| Crystal | Space group | System | Theory | Remark | Result | measured |
|---|---|---|---|---|---|---|
| C12H11Cl3CoN6 | P-1 | - | r2SCAN+D3(BJ) | - | maximum site-projected spin moment 2.472 μB | - |
| Cu2MnGa | Fm-3m | spins up-up-down-down | DFT (LDA) | - | maximum site-projected spin moment 3.230 μB; E − E(FM start) 118.1 meV per Mn atom | - |
| C4H12Br2CuN20 | No. 104 | at the lattice parameters of C4H12Cl2CuN20 | PBEsol+D3(BJ) | - | maximum site-projected spin moment 0.597 μB | - |
| Ba2MnP2O8 | No. 12 | biaxially strained by +0.8% in the (001) plane | hybrid DFT (HSE06) | - | maximum site-projected spin moment 4.363 μB; strain energy E_s 0.930 meV per atom; average in-plane normal stress (+ tensile, − compressive) 1.108 GPa | - |
| H4MnO2Cl2 | No. 12 | under uniaxial strain of +3% in the [001] direction, other dimensions fixed | DFT-PBEsol | not the ground state | maximum site-projected spin moment 4.466 μB; strain energy E_s 1.208 meV per atom; uniaxial stress (tension positive) 1.324 GPa | - |
| manganese platinum selenide (MnPt2Se6) | No. 12 | AFM, alternating (010) planes | r2SCAN+rVV10 | - | maximum site-projected spin moment 3.391 μB; energy relative to the FM-initialized state 11.18 meV per Mn atom | - |
| strontium cobalt gallium oxide (SrCoGaO6) | No. 162 | - | hybrid DFT (HSE06) | - | maximum site-projected spin moment 0.604 μB | - |
| Mn2As2O7 | C2/m | spins ferromagnetic | M11 | - | maximum site-projected spin moment 4.781 μB | - |
| Ag2Cr2SnS6 | C2/m | C2/m order with 33% unlike pairs | hybrid DFT (HSE06) | - | maximum site-projected spin moment 3.092 μB | - |
| Mn2Cl2BrI | No. 160 | uniaxially strained by +1% along [0001] | hybrid DFT (HSE06) | - | maximum site-projected spin moment 4.582 μB | - |
| iron titanium sulfide (FeTi2S4) | No. 227 | external pressure of 6 GPa | optB88-vdW | - | maximum site-projected spin moment 2.553 μB | - |
| yttrium cobalt gold oxide (Y2CoAuO6) | No. 148 | - | BEEF-vdW | doubtful | maximum site-projected spin moment 0.678 μB | - |
| magnesium vanadium oxide (Mg3VO4) | No. 65 | - | DFT (r2SCAN) | doubtful: two programs disagree under PBEsol | maximum site-projected spin moment 2.536 μB | - |
| iron triiodide | No. 148 | - | DFT (LDA) | doubtful: the smearing may have much effect on the result | maximum site-projected spin moment 3.381 μB | - |
| magnesium manganese selenide (MgMnSe2) | No. 115 | biaxially strained by +1% in the (001) plane | PBEsol+SOC | - | maximum site-projected spin moment 4.279 μB; maximum on-site orbital magnetic moment (absolute value) 0.012 μB | - |
| CuMnGaS3 | P1 | spins up-down-up-down | PBEsol+U | - | maximum site-projected spin moment 4.177 μB; E − E(FM start) -4.807 meV per Mn atom | - |
| YUO4 | P4/mmm | +2.4% biaxial strain in the (001) plane | DFT (r2SCAN) | - | maximum site-projected spin moment 0.986 μB; strain energy E_s 21.62 meV per atom; average in-plane normal stress (+ tensile, − compressive) 11.03 GPa | - |
| rubidium manganese oxide (Rb3MnO4) | No. 121 | external pressure of 2 GPa | LAK | - | maximum site-projected spin moment 1.719 μB | - |
| SrCaNi4F12 | C2/m | +1% biaxial strain in the (001) plane | hybrid DFT (HSE06) | - | maximum site-projected spin moment 1.792 μB; strain energy E_s 0.659 meV per atom; average in-plane normal stress (+ tensile, − compressive) 1.020 GPa | - |
| cadmium chromium vanadium oxide (CdCr2VO6) | No. 146 | - | hybrid DFT (HSE06) | - | maximum site-projected spin moment 2.913 μB | - |
| Ba2CuSi2O7 | No. 113 | external pressure of 2 GPa | r2SCAN+rVV10 | - | maximum site-projected spin moment 0.700 μB | - |
| magnesium vanadium oxide (MgVO2) | No. 12 | - | hybrid DFT (HSE06) | - | maximum site-projected spin moment 2.567 μB | - |
| Pd-Fe compound PdFe | No. 221 | - | DFT-PBEsol | not the ground state | maximum site-projected spin moment 2.991 μB | PdFe (CuAu type, P4/mmm): ordered moment 2.9 μB (for Fe, ordered state) |
| calcium titanium bromide (CaTiBr5) | No. 15 | - | DFT (LDA) | - | maximum site-projected spin moment 0.891 μB | - |